Calculated properties

According to r2SCAN+rVV10, the reaction P-O + H2O → P-OH + H-O of one molecule with one P-O bond in phosphosilicate glass (PSG) with P:Si = 1:8 (Si32P4O74 model) (at one 1.56 Å bond picked for a low transition state, with the attacked P bonded to 4 O, and the leaving O to 1 P and 1 Si at an angle of 153° to the bond) (remark: the glass is a bond-switching model; other bonds change too; the highest of 2 saddles; the H passes by way of another atom; rough, as the saddle's unstable mode wasn't resolved; a higher saddle may lie on the way) has a zero-point correction to the transition-state energy (relative to the free gas and the empty glass) of 0.08 eV.
According to HSE06, Br interstitial migration in zinc blende Si0.5Ge0.5 (an ordered alloy, path: the lowest for long-range travel, charge -1) (remark: a rival form or path lies close; not checked against measurements) has a migration volume (positive if pressure raises the barrier) of 1.2 Å³, a slope of the migration barrier with tensile biaxial strain in the (001) plane (minimum over orientations) of -39 meV/%, a slope of the migration barrier with tensile biaxial strain in the (001) plane (maximum over orientations) of 54 meV/%, a slope of the migration barrier with tensile strain under uniaxial stress along [110] (minimum over orientations) of -52 meV/% and a slope of the migration barrier with tensile strain under uniaxial stress along [110] (maximum over orientations) of 85 meV/%.
At the RPBE//r2SCAN+rVV10 level, the etch step (*O)3SiF + FNO(g) → (*O)2SiF2 + *ONO (FNO breaking the Si-O back bond) on α-cristobalite SiO2(101) slab terminated with F at an areal density of 4.9 nm⁻² (1.63 nm² cell) (remark: not checked against measurements) shows an adsorption energy before reaction (negative if bound) of 0.08 eV, a reaction energy (from the separated reactants to the product) of 1.09 eV and a reaction energy (from the separated reactants to the product, at the best site found) of 1.02 eV.
According to RPBE ΔSCF on r2SCAN+rVV10 geometries, an O atom (bonded to C and Al, and to 2 Mo of the surface) of intact adsorbed AlMe2(OiPr) on clean Mo(110) surface (coverage 0.89 per nm²) (remark: its lab check passed, but had no case like this; at best metastable, as a reacted form is lower) has a core-level O 1s binding energy (from the Fermi level, calibrated to one measured line) of 532.06 eV.